Relaxed structures from a DFT study of Ru on Ta's site at the ⟨100⟩ edge dislocation in Ta (Im-3m)

They can include metastable forms and reference structures, such as a clean host or a free molecule. Learned potentials proposed many of the starting structures, and made any amorphous part.

The defect in the dipole's cell (RuTa407), relaxed in PBEsol with the first 198 atoms held:
408
Lattice="28.0768 0 0 0.112 27.8346 2.3206 0 0 9.2825" pbc="T T T"
Ta 1.74 1.215 2.318
Ta 12.309 1.242 2.318
Ta 5.327 1.472 2.318
Ta 8.729 1.502 2.318
Ta 17.715 3.101 2.318
Ta 21.093 3.052 2.319
Ta 24.468 3.122 2.318
Ta 14.313 3.249 2.318
Ta 27.883 3.274 2.318
Ta 3.347 3.497 2.319
Ta 10.697 3.538 2.317
Ta 7.019 3.828 2.317
Ta 16.106 5.436 2.319
Ta 19.435 5.353 2.319
Ta 22.764 5.365 2.319
Ta 26.097 5.458 2.318
Ta 1.37 5.593 2.318
Ta 12.763 5.572 2.317
Ta 4.778 5.749 2.321
Ta 9.258 5.774 2.313
Ta 17.836 7.697 2.318
Ta 21.106 7.659 2.319
Ta 24.381 7.711 2.319
Ta 14.589 7.81 2.318
Ta 27.636 7.831 2.318
Ta 2.739 8.019 2.319
Ta 11.427 8.005 2.315
Ta 5.71 8.284 2.317
Ta 8.484 8.375 2.315
Ta 0.963 10.323 2.319
Ta 13.211 10.316 2.317
Ta 4.005 10.595 2.318
Ta 10.188 10.617 2.316
Ta 7.082 10.804 2.316
Ta 5.515 13.109 2.318
Ta 8.672 13.114 2.316
Ta 3.933 15.4 2.317
Ta 10.266 15.406 2.318
Ta 7.101 15.495 2.317
Ta 5.497 17.825 2.317
Ta 8.721 17.83 2.318
Ta 7.118 20.176 2.318
Ta 5.461 22.47 2.318
Ta 8.789 22.482 2.318
Ta 3.756 24.713 2.319
Ta 10.51 24.734 2.319
Ta 7.131 24.783 2.318
Ta 1.984 26.882 2.318
Ta 12.273 26.921 2.318
Ta 5.442 27.041 2.318
Ta 8.841 27.06 2.318
Ta 14.161 1.058 4.639
Ta 28.016 1.079 4.639
Ta 3.553 1.359 4.638
Ta 10.469 1.425 4.638
Ta 7.043 1.525 4.638
Ta 19.401 3.06 4.639
Ta 22.783 3.075 4.639
Ta 16.023 3.164 4.639
Ta 26.164 3.188 4.639
Ta 1.551 3.376 4.639
Ta 12.562 3.352 4.638
Ta 5.207 3.688 4.639
Ta 8.789 3.801 4.638
Ta 21.1 5.344 4.639
Ta 17.769 5.387 4.64
Ta 24.431 5.407 4.639
Ta 14.436 5.5 4.639
Ta 27.765 5.52 4.638
Ta 11.097 5.629 4.637
Ta 3.053 5.663 4.64
Ta 6.778 5.936 4.645
Ta 16.206 7.748 4.639
Ta 19.47 7.666 4.639
Ta 22.744 7.674 4.64
Ta 26.014 7.767 4.639
Ta 1.161 7.909 4.639
Ta 12.992 7.902 4.637
Ta 4.266 8.111 4.638
Ta 9.918 8.076 4.635
Ta 7.119 8.6 4.637
Ta 2.487 10.444 4.639
Ta 11.692 10.442 4.636
Ta 5.509 10.768 4.638
Ta 8.679 10.779 4.637
Ta 3.943 13.016 4.638
Ta 10.246 13.026 4.637
Ta 7.096 13.143 4.637
Ta 5.514 15.464 4.637
Ta 8.687 15.472 4.638
Ta 7.109 17.841 4.638
Ta 5.48 20.161 4.638
Ta 8.754 20.169 4.639
Ta 7.124 22.491 4.639
Ta 5.441 24.76 4.639
Ta 8.823 24.775 4.639
Ta 3.726 26.98 4.638
Ta 10.546 27.007 4.639
Ta 7.143 27.07 4.639
Ta 1.74 1.215 6.959
Ta 12.309 1.242 6.959
Ta 5.327 1.472 6.959
Ta 8.729 1.501 6.959
Ta 17.715 3.101 6.96
Ta 21.093 3.052 6.96
Ta 24.468 3.122 6.959
Ta 14.313 3.249 6.96
Ta 27.883 3.274 6.959
Ta 3.347 3.497 6.96
Ta 10.697 3.538 6.958
Ta 7.019 3.828 6.959
Ta 16.106 5.436 6.96
Ta 19.435 5.353 6.96
Ta 22.764 5.365 6.96
Ta 26.097 5.458 6.959
Ta 1.37 5.593 6.959
Ta 12.763 5.572 6.958
Ta 4.778 5.749 6.962
Ta 9.258 5.774 6.954
Ta 17.836 7.697 6.96
Ta 21.106 7.659 6.961
Ta 24.381 7.711 6.96
Ta 14.589 7.81 6.959
Ta 27.636 7.831 6.959
Ta 2.739 8.019 6.96
Ta 11.427 8.005 6.956
Ta 5.71 8.284 6.958
Ta 8.484 8.375 6.956
Ta 0.963 10.323 6.96
Ta 13.211 10.316 6.958
Ta 4.005 10.595 6.959
Ta 10.188 10.617 6.957
Ta 7.082 10.804 6.958
Ta 5.515 13.109 6.959
Ta 8.672 13.114 6.957
Ta 3.933 15.4 6.958
Ta 10.266 15.406 6.959
Ta 7.101 15.495 6.958
Ta 5.497 17.825 6.958
Ta 8.721 17.83 6.959
Ta 7.118 20.176 6.959
Ta 5.461 22.47 6.96
Ta 8.789 22.482 6.959
Ta 3.756 24.713 6.96
Ta 10.51 24.734 6.96
Ta 7.131 24.783 6.959
Ta 1.984 26.882 6.959
Ta 12.273 26.921 6.959
Ta 5.442 27.041 6.959
Ta 8.841 27.06 6.96
Ta 14.162 1.058 9.28
Ta 28.016 1.079 9.28
Ta 3.553 1.359 9.279
Ta 10.469 1.425 9.279
Ta 7.043 1.525 9.279
Ta 19.401 3.06 9.28
Ta 22.783 3.075 9.28
Ta 16.023 3.164 9.28
Ta 26.164 3.188 9.28
Ta 1.551 3.376 9.28
Ta 12.562 3.352 9.279
Ta 5.206 3.688 9.28
Ta 8.789 3.801 9.279
Ta 21.1 5.343 9.28
Ta 17.769 5.387 9.281
Ta 24.431 5.407 9.279
Ta 14.436 5.5 9.28
Ta 27.765 5.52 9.279
Ta 11.097 5.629 9.277
Ta 3.053 5.663 9.281
Ta 6.778 5.936 9.285
Ta 16.206 7.748 9.28
Ta 19.47 7.666 9.28
Ta 22.744 7.674 9.281
Ta 26.014 7.767 9.28
Ta 1.161 7.909 9.28
Ta 12.992 7.902 9.277
Ta 4.266 8.111 9.279
Ta 9.918 8.076 9.276
Ta 7.119 8.6 9.277
Ta 2.487 10.444 9.28
Ta 11.692 10.442 9.277
Ta 5.509 10.768 9.279
Ta 8.679 10.779 9.277
Ta 3.943 13.016 9.279
Ta 10.246 13.026 9.278
Ta 7.096 13.143 9.278
Ta 5.514 15.464 9.278
Ta 8.687 15.472 9.279
Ta 7.109 17.841 9.278
Ta 5.48 20.161 9.279
Ta 8.754 20.169 9.28
Ta 7.125 22.491 9.279
Ta 5.441 24.76 9.28
Ta 8.823 24.775 9.28
Ta 3.726 26.98 9.279
Ta 10.546 27.007 9.279
Ta 7.143 27.07 9.279
Ta 19.757 19.465 2.249
Ta 22.507 19.545 2.243
Ta 19.385 0.771 2.318
Ta 22.779 0.788 2.319
Ta 15.956 0.91 2.319
Ta 26.238 0.953 2.319
Ta 19.504 10.009 2.318
Ta 22.725 10.013 2.319
Ta 16.318 10.119 2.318
Ta 25.919 10.128 2.32
Ta 17.959 12.437 2.319
Ta 21.122 12.351 2.32
Ta 24.289 12.441 2.319
Ta 14.855 12.64 2.319
Ta 27.401 12.642 2.32
Ta 2.403 12.881 2.319
Ta 11.788 12.891 2.318
Ta 19.551 14.739 2.314
Ta 22.709 14.738 2.315
Ta 16.442 14.952 2.321
Ta 25.815 14.955 2.319
Ta 0.818 15.193 2.32
Ta 13.376 15.199 2.319
Ta 21.138 17.028 2.33
Ta 18.047 17.238 2.314
Ta 24.206 17.25 2.312
Ta 15.016 17.52 2.321
Ta 27.263 17.508 2.32
Ta 2.305 17.705 2.32
Ta 11.907 17.716 2.321
Ta 16.796 19.833 2.322
Ta 25.492 19.812 2.325
Ta 0.594 20.001 2.323
Ta 13.632 20.024 2.32
Ta 3.844 20.123 2.318
Ta 10.387 20.137 2.319
Ta 18.956 22.053 2.347
Ta 23.459 22.062 2.304
Ta 26.858 22.24 2.318
Ta 15.454 22.262 2.319
Ta 2.128 22.377 2.321
Ta 12.115 22.399 2.319
Ta 21.219 23.981 2.303
Ta 17.526 24.291 2.311
Ta 24.879 24.334 2.311
Ta 0.341 24.562 2.32
Ta 13.91 24.588 2.319
Ta 19.501 26.315 2.317
Ta 22.895 26.353 2.315
Ta 15.919 26.59 2.317
Ta 26.482 26.618 2.318
Ta 17.683 0.822 4.641
Ta 21.079 0.759 4.642
Ta 24.495 0.854 4.64
Ta 21.114 9.998 4.641
Ta 17.904 10.05 4.639
Ta 24.327 10.059 4.641
Ta 14.752 10.21 4.638
Ta 27.493 10.219 4.64
Ta 19.539 12.371 4.64
Ta 22.707 12.376 4.641
Ta 16.401 12.528 4.639
Ta 25.85 12.531 4.639
Ta 0.864 12.76 4.639
Ta 13.318 12.759 4.638
Ta 21.128 14.705 4.641
Ta 17.987 14.827 4.641
Ta 24.273 14.831 4.639
Ta 14.918 15.082 4.639
Ta 27.349 15.076 4.639
Ta 2.366 15.307 4.638
Ta 11.831 15.314 4.639
Ta 19.55 17.09 4.641
Ta 22.704 17.091 4.64
Ta 16.547 17.407 4.641
Ta 25.724 17.398 4.639
Ta 0.726 17.616 4.639
Ta 13.48 17.627 4.639
Ta 3.895 17.777 4.637
Ta 10.322 17.788 4.639
Ta 21.1 19.291 4.642
Ta 23.922 19.721 4.64
Ta 18.334 19.775 4.642
Ta 15.236 19.934 4.641
Ta 27.06 19.922 4.639
Ta 2.211 20.067 4.639
Ta 12.018 20.084 4.638
Ta 21.482 21.921 4.63
Ta 17.117 22.207 4.641
Ta 25.169 22.16 4.638
Ta 0.459 22.314 4.639
Ta 13.786 22.334 4.639
Ta 3.793 22.427 4.639
Ta 10.455 22.448 4.638
Ta 19.44 24.03 4.64
Ta 23.032 24.147 4.639
Ta 15.661 24.486 4.64
Ta 26.664 24.453 4.639
Ta 2.061 24.647 4.639
Ta 12.201 24.671 4.639
Ta 21.182 26.304 4.639
Ta 17.76 26.4 4.639
Ta 24.671 26.473 4.639
Ta 0.205 26.754 4.639
Ta 14.064 26.777 4.639
Ta 18.957 22.052 6.939
Ta 19.383 0.767 6.96
Ta 22.782 0.79 6.96
Ta 15.956 0.907 6.96
Ta 26.237 0.953 6.96
Ta 19.504 10.009 6.961
Ta 22.725 10.013 6.963
Ta 16.318 10.119 6.959
Ta 25.92 10.128 6.961
Ta 17.959 12.437 6.96
Ta 21.122 12.351 6.962
Ta 24.289 12.44 6.962
Ta 14.854 12.64 6.958
Ta 27.4 12.642 6.958
Ta 2.403 12.882 6.958
Ta 11.788 12.89 6.957
Ta 19.55 14.738 6.969
Ta 22.709 14.738 6.964
Ta 16.441 14.951 6.96
Ta 25.815 14.956 6.96
Ta 0.818 15.193 6.959
Ta 13.376 15.198 6.959
Ta 21.138 17.027 6.952
Ta 18.046 17.238 6.968
Ta 24.207 17.25 6.966
Ta 15.015 17.52 6.96
Ta 27.262 17.507 6.958
Ta 2.305 17.706 6.956
Ta 11.907 17.716 6.958
Ta 19.756 19.464 7.037
Ta 22.506 19.543 7.04
Ta 16.796 19.834 6.962
Ta 25.494 19.812 6.953
Ta 0.594 20.001 6.956
Ta 13.632 20.024 6.958
Ta 3.844 20.124 6.959
Ta 10.387 20.137 6.958
Ta 23.458 22.061 6.968
Ta 26.858 22.241 6.96
Ta 15.454 22.262 6.961
Ta 2.128 22.378 6.959
Ta 12.115 22.399 6.958
Ta 21.219 23.981 6.974
Ta 17.527 24.291 6.968
Ta 24.878 24.334 6.966
Ta 0.341 24.562 6.958
Ta 13.91 24.588 6.958
Ta 19.502 26.315 6.961
Ta 22.895 26.354 6.964
Ta 15.919 26.59 6.962
Ta 26.482 26.618 6.961
Ta 17.683 0.822 9.278
Ta 21.079 0.758 9.278
Ta 24.495 0.854 9.281
Ta 17.902 10.049 9.28
Ta 21.114 9.998 9.282
Ta 24.329 10.058 9.282
Ta 14.751 10.209 9.28
Ta 27.494 10.218 9.281
Ta 19.535 12.372 9.282
Ta 22.71 12.378 9.282
Ta 16.396 12.524 9.28
Ta 25.856 12.528 9.281
Ta 0.867 12.759 9.28
Ta 13.315 12.758 9.279
Ta 21.127 14.712 9.282
Ta 17.981 14.825 9.282
Ta 24.276 14.83 9.281
Ta 14.912 15.079 9.28
Ta 27.354 15.076 9.281
Ta 2.366 15.307 9.279
Ta 11.83 15.314 9.28
Ta 19.561 17.102 9.283
Ta 22.691 17.111 9.28
Ta 16.529 17.393 9.283
Ta 25.745 17.382 9.28
Ta 0.737 17.615 9.279
Ta 13.469 17.626 9.281
Ta 3.894 17.778 9.278
Ta 10.322 17.788 9.28
Ru 21.105 19.157 9.283
Ta 24.024 19.699 9.28
Ta 18.276 19.755 9.284
Ta 15.217 19.931 9.282
Ta 27.083 19.925 9.28
Ta 2.211 20.068 9.28
Ta 12.016 20.086 9.28
Ta 21.539 21.739 9.276
Ta 17.119 22.204 9.282
Ta 25.176 22.162 9.279
Ta 0.466 22.318 9.28
Ta 13.78 22.335 9.281
Ta 3.793 22.428 9.28
Ta 10.455 22.449 9.279
Ta 19.475 23.969 9.28
Ta 23.007 24.126 9.28
Ta 15.653 24.482 9.28
Ta 26.678 24.458 9.28
Ta 2.06 24.648 9.281
Ta 12.202 24.671 9.28
Ta 21.181 26.287 9.281
Ta 17.77 26.385 9.281
Ta 24.67 26.469 9.281
Ta 0.207 26.759 9.28
Ta 14.06 26.779 9.28

The defect in the dipole's cell (RuTa407), relaxed in PBEsol with the first 198 atoms held:
408
Lattice="28.0768 0 0 0.112 27.8346 2.3206 0 0 9.2825" pbc="T T T"
Ta 26.24 0.953 2.319
Ta 1.74 1.215 2.318
Ta 12.309 1.242 2.318
Ta 5.327 1.472 2.318
Ta 8.729 1.502 2.318
Ta 17.715 3.101 2.318
Ta 21.093 3.052 2.319
Ta 24.468 3.122 2.318
Ta 14.313 3.249 2.318
Ta 27.883 3.274 2.318
Ta 3.347 3.497 2.319
Ta 10.697 3.538 2.317
Ta 7.019 3.828 2.317
Ta 16.106 5.436 2.319
Ta 19.435 5.353 2.319
Ta 22.764 5.365 2.319
Ta 26.097 5.458 2.318
Ta 1.37 5.593 2.318
Ta 12.763 5.572 2.317
Ta 4.778 5.749 2.321
Ta 9.258 5.774 2.313
Ta 17.836 7.697 2.318
Ta 21.106 7.659 2.319
Ta 24.381 7.711 2.319
Ta 14.589 7.81 2.318
Ta 27.636 7.831 2.318
Ta 2.739 8.019 2.319
Ta 11.427 8.005 2.315
Ta 5.71 8.284 2.317
Ta 8.484 8.375 2.315
Ta 0.963 10.323 2.319
Ta 4.005 10.595 2.318
Ta 10.188 10.617 2.316
Ta 7.082 10.804 2.316
Ta 2.404 12.882 2.318
Ta 5.515 13.109 2.318
Ta 8.672 13.114 2.316
Ta 3.933 15.4 2.317
Ta 7.101 15.495 2.317
Ta 5.497 17.825 2.317
Ta 3.844 20.124 2.318
Ta 7.118 20.176 2.318
Ta 5.461 22.47 2.318
Ta 3.756 24.713 2.319
Ta 7.131 24.783 2.318
Ta 1.984 26.882 2.318
Ta 5.442 27.041 2.318
Ta 8.841 27.06 2.318
Ta 28.016 1.079 4.639
Ta 3.553 1.359 4.638
Ta 10.469 1.425 4.638
Ta 7.043 1.525 4.638
Ta 19.401 3.06 4.639
Ta 22.783 3.075 4.639
Ta 16.023 3.164 4.639
Ta 26.164 3.188 4.639
Ta 1.551 3.376 4.639
Ta 12.562 3.352 4.638
Ta 5.207 3.688 4.639
Ta 8.789 3.801 4.638
Ta 21.1 5.344 4.639
Ta 17.769 5.387 4.64
Ta 24.431 5.407 4.639
Ta 14.436 5.5 4.639
Ta 27.765 5.52 4.638
Ta 11.097 5.629 4.637
Ta 3.053 5.663 4.64
Ta 6.778 5.936 4.645
Ta 16.206 7.748 4.639
Ta 19.47 7.666 4.639
Ta 22.744 7.674 4.64
Ta 26.014 7.767 4.639
Ta 1.161 7.909 4.639
Ta 12.992 7.902 4.637
Ta 4.266 8.111 4.638
Ta 9.918 8.076 4.635
Ta 7.119 8.6 4.637
Ta 27.495 10.216 4.64
Ta 2.487 10.444 4.639
Ta 11.692 10.442 4.636
Ta 5.509 10.768 4.638
Ta 8.679 10.779 4.637
Ta 3.943 13.016 4.638
Ta 7.096 13.143 4.637
Ta 2.367 15.309 4.639
Ta 5.514 15.464 4.637
Ta 8.687 15.472 4.638
Ta 3.894 17.779 4.637
Ta 7.109 17.841 4.638
Ta 5.48 20.161 4.638
Ta 3.793 22.427 4.64
Ta 7.124 22.491 4.639
Ta 2.06 24.647 4.64
Ta 5.441 24.76 4.639
Ta 8.823 24.775 4.639
Ta 0.208 26.756 4.639
Ta 3.726 26.98 4.638
Ta 10.546 27.007 4.639
Ta 7.143 27.07 4.639
Ta 26.24 0.953 6.96
Ta 1.74 1.215 6.959
Ta 12.309 1.242 6.959
Ta 5.327 1.472 6.959
Ta 8.729 1.501 6.959
Ta 17.715 3.101 6.96
Ta 21.093 3.052 6.96
Ta 24.468 3.122 6.959
Ta 14.313 3.249 6.96
Ta 27.883 3.274 6.959
Ta 3.347 3.497 6.96
Ta 10.697 3.538 6.958
Ta 7.019 3.828 6.959
Ta 16.106 5.436 6.96
Ta 19.435 5.353 6.96
Ta 22.764 5.365 6.96
Ta 26.097 5.458 6.959
Ta 1.37 5.593 6.959
Ta 12.763 5.572 6.958
Ta 4.778 5.749 6.962
Ta 9.258 5.774 6.954
Ta 17.836 7.697 6.96
Ta 21.106 7.659 6.961
Ta 24.381 7.711 6.96
Ta 14.589 7.81 6.959
Ta 27.636 7.831 6.959
Ta 2.739 8.019 6.96
Ta 11.427 8.005 6.956
Ta 5.71 8.284 6.958
Ta 8.484 8.375 6.956
Ta 0.963 10.323 6.96
Ta 4.005 10.595 6.959
Ta 10.188 10.617 6.957
Ta 7.082 10.804 6.958
Ta 2.404 12.882 6.959
Ta 5.515 13.109 6.959
Ta 8.672 13.114 6.957
Ta 3.933 15.4 6.958
Ta 7.101 15.495 6.958
Ta 5.497 17.825 6.958
Ta 3.844 20.124 6.959
Ta 7.118 20.176 6.959
Ta 5.461 22.47 6.96
Ta 3.756 24.713 6.96
Ta 7.131 24.783 6.959
Ta 1.984 26.882 6.959
Ta 5.442 27.041 6.959
Ta 8.841 27.06 6.96
Ta 28.016 1.079 9.28
Ta 3.553 1.359 9.279
Ta 10.469 1.425 9.279
Ta 7.043 1.525 9.279
Ta 19.401 3.06 9.28
Ta 22.783 3.075 9.28
Ta 16.023 3.164 9.28
Ta 26.164 3.188 9.28
Ta 1.551 3.376 9.28
Ta 12.562 3.352 9.279
Ta 5.206 3.688 9.28
Ta 8.789 3.801 9.279
Ta 21.1 5.343 9.28
Ta 17.769 5.387 9.281
Ta 24.431 5.407 9.279
Ta 14.436 5.5 9.28
Ta 27.765 5.52 9.279
Ta 11.097 5.629 9.277
Ta 3.053 5.663 9.281
Ta 6.778 5.936 9.285
Ta 16.206 7.748 9.28
Ta 19.47 7.666 9.28
Ta 22.744 7.674 9.281
Ta 26.014 7.767 9.28
Ta 1.161 7.909 9.28
Ta 12.992 7.902 9.277
Ta 4.266 8.111 9.279
Ta 9.918 8.076 9.276
Ta 7.119 8.6 9.277
Ta 27.495 10.216 9.28
Ta 2.487 10.444 9.28
Ta 11.692 10.442 9.277
Ta 5.509 10.768 9.279
Ta 8.679 10.779 9.277
Ta 3.943 13.016 9.279
Ta 7.096 13.143 9.278
Ta 2.367 15.309 9.279
Ta 5.514 15.464 9.278
Ta 8.687 15.472 9.279
Ta 3.894 17.779 9.278
Ta 7.109 17.841 9.278
Ta 5.48 20.161 9.279
Ta 3.793 22.427 9.28
Ta 7.125 22.491 9.279
Ta 2.06 24.647 9.28
Ta 5.441 24.76 9.28
Ta 8.823 24.775 9.28
Ta 0.208 26.756 9.28
Ta 3.726 26.98 9.279
Ta 10.546 27.007 9.279
Ta 7.143 27.07 9.279
Ta 19.384 0.769 2.317
Ta 22.777 0.791 2.317
Ta 15.955 0.909 2.318
Ta 19.508 10.007 2.319
Ta 22.73 10.015 2.32
Ta 16.318 10.113 2.318
Ta 25.92 10.132 2.319
Ta 13.21 10.313 2.317
Ta 17.961 12.425 2.319
Ta 21.129 12.351 2.32
Ta 24.291 12.45 2.32
Ta 14.847 12.625 2.318
Ta 27.4 12.648 2.319
Ta 11.783 12.887 2.317
Ta 19.554 14.729 2.32
Ta 22.708 14.758 2.319
Ta 16.43 14.924 2.32
Ta 25.807 14.971 2.319
Ta 0.814 15.195 2.318
Ta 13.367 15.194 2.318
Ta 10.261 15.405 2.318
Ta 21.139 17.057 2.319
Ta 18.026 17.205 2.32
Ta 24.196 17.279 2.318
Ta 14.982 17.496 2.32
Ta 27.25 17.513 2.318
Ta 2.299 17.705 2.317
Ta 11.89 17.716 2.319
Ta 8.718 17.831 2.318
Ru 19.629 19.222 2.319
Ta 22.463 19.616 2.318
Ta 16.701 19.8 2.322
Ta 25.481 19.826 2.318
Ta 0.589 19.996 2.319
Ta 13.609 20.024 2.319
Ta 10.387 20.143 2.318
Ta 19.084 21.814 2.325
Ta 23.47 22.1 2.317
Ta 26.866 22.238 2.318
Ta 15.458 22.258 2.32
Ta 2.129 22.373 2.319
Ta 12.116 22.407 2.318
Ta 8.79 22.485 2.317
Ta 21.191 23.956 2.319
Ta 17.615 24.209 2.319
Ta 24.908 24.346 2.318
Ta 0.348 24.56 2.319
Ta 13.918 24.586 2.318
Ta 10.514 24.737 2.318
Ta 19.494 26.303 2.319
Ta 22.886 26.347 2.319
Ta 15.953 26.556 2.319
Ta 26.497 26.628 2.319
Ta 12.278 26.924 2.318
Ta 17.682 0.821 4.639
Ta 21.079 0.761 4.639
Ta 24.491 0.855 4.64
Ta 14.168 1.052 4.639
Ta 17.906 10.045 4.638
Ta 21.119 9.998 4.64
Ta 24.33 10.063 4.641
Ta 14.75 10.204 4.638
Ta 19.542 12.366 4.641
Ta 22.712 12.386 4.642
Ta 16.396 12.512 4.638
Ta 25.852 12.538 4.64
Ta 0.863 12.762 4.64
Ta 13.313 12.753 4.64
Ta 10.244 13.025 4.638
Ta 21.131 14.712 4.635
Ta 17.978 14.799 4.64
Ta 24.269 14.847 4.641
Ta 14.902 15.065 4.64
Ta 27.346 15.08 4.64
Ta 11.822 15.312 4.639
Ta 22.68 17.128 4.636
Ta 16.519 17.367 4.637
Ta 25.714 17.402 4.638
Ta 0.722 17.616 4.64
Ta 13.456 17.62 4.641
Ta 10.315 17.791 4.641
Ta 21.016 19.327 4.569
Ta 18.252 19.686 4.574
Ta 23.929 19.732 4.637
Ta 15.213 19.917 4.648
Ta 27.058 19.923 4.639
Ta 2.211 20.063 4.639
Ta 12.012 20.091 4.642
Ta 8.753 20.173 4.639
Ta 17.151 22.166 4.611
Ta 25.186 22.166 4.639
Ta 0.466 22.309 4.64
Ta 13.795 22.337 4.64
Ta 10.457 22.455 4.64
Ta 19.438 23.996 4.623
Ta 23.061 24.182 4.63
Ta 15.697 24.462 4.63
Ta 26.687 24.46 4.639
Ta 12.211 24.673 4.64
Ta 21.171 26.299 4.643
Ta 17.766 26.392 4.633
Ta 24.685 26.489 4.637
Ta 14.084 26.766 4.636
Ta 19.544 17.047 4.653
Ta 21.588 21.947 4.739
Ta 19.384 0.769 6.962
Ta 22.777 0.791 6.963
Ta 15.955 0.909 6.961
Ta 19.508 10.008 6.961
Ta 22.728 10.017 6.962
Ta 16.319 10.114 6.959
Ta 25.92 10.132 6.961
Ta 13.211 10.314 6.958
Ta 17.963 12.424 6.96
Ta 21.125 12.353 6.962
Ta 24.288 12.452 6.961
Ta 14.854 12.629 6.959
Ta 27.399 12.646 6.96
Ta 11.784 12.887 6.958
Ta 19.554 14.728 6.962
Ta 22.702 14.76 6.96
Ta 16.433 14.931 6.961
Ta 25.804 14.968 6.96
Ta 0.813 15.196 6.96
Ta 13.369 15.191 6.959
Ta 10.262 15.404 6.959
Ta 21.138 17.068 6.961
Ta 18.021 17.201 6.961
Ta 24.185 17.28 6.96
Ta 14.999 17.51 6.961
Ta 27.243 17.513 6.96
Ta 2.3 17.705 6.958
Ta 11.902 17.716 6.96
Ta 8.719 17.83 6.958
Ta 19.692 19.439 6.961
Ta 22.448 19.617 6.962
Ta 16.801 19.818 6.962
Ta 25.472 19.822 6.959
Ta 0.588 19.995 6.96
Ta 13.633 20.023 6.961
Ta 10.388 20.142 6.959
Ta 18.979 22.033 6.967
Ta 23.518 22.099 6.958
Ta 26.867 22.237 6.96
Ta 15.475 22.255 6.961
Ta 2.128 22.372 6.96
Ta 12.127 22.404 6.959
Ta 8.791 22.485 6.959
Ta 21.204 24.01 6.961
Ta 17.542 24.265 6.96
Ta 24.921 24.362 6.959
Ta 0.349 24.561 6.96
Ta 13.936 24.578 6.959
Ta 10.515 24.736 6.96
Ta 19.487 26.325 6.96
Ta 22.9 26.36 6.96
Ta 15.935 26.576 6.96
Ta 26.497 26.629 6.96
Ta 12.285 26.917 6.959
Ta 21.59 21.946 9.173
Ta 17.677 0.822 9.281
Ta 21.081 0.757 9.281
Ta 24.491 0.852 9.281
Ta 14.174 1.048 9.28
Ta 17.906 10.045 9.281
Ta 21.119 9.998 9.283
Ta 24.33 10.063 9.282
Ta 14.751 10.203 9.28
Ta 19.542 12.367 9.281
Ta 22.713 12.386 9.282
Ta 16.396 12.513 9.281
Ta 25.852 12.538 9.28
Ta 0.863 12.762 9.28
Ta 13.312 12.752 9.277
Ta 10.244 13.025 9.277
Ta 21.131 14.711 9.286
Ta 17.977 14.799 9.283
Ta 24.269 14.847 9.279
Ta 14.902 15.064 9.28
Ta 27.347 15.08 9.279
Ta 11.822 15.311 9.28
Ta 19.544 17.047 9.269
Ta 22.68 17.128 9.283
Ta 16.518 17.368 9.285
Ta 25.714 17.402 9.281
Ta 0.722 17.616 9.278
Ta 13.455 17.619 9.279
Ta 10.314 17.79 9.277
Ta 18.251 19.688 9.35
Ta 23.93 19.731 9.283
Ta 15.213 19.916 9.276
Ta 27.058 19.923 9.28
Ta 2.211 20.063 9.279
Ta 12.011 20.091 9.277
Ta 8.753 20.172 9.279
Ta 17.149 22.166 9.313
Ta 25.185 22.165 9.279
Ta 0.466 22.31 9.28
Ta 13.794 22.337 9.28
Ta 10.457 22.455 9.277
Ta 19.437 23.996 9.298
Ta 23.061 24.183 9.289
Ta 15.696 24.463 9.29
Ta 26.687 24.459 9.281
Ta 12.211 24.673 9.278
Ta 21.171 26.299 9.277
Ta 17.766 26.393 9.287
Ta 24.686 26.489 9.283
Ta 14.084 26.766 9.283
Ta 21.014 19.327 9.353
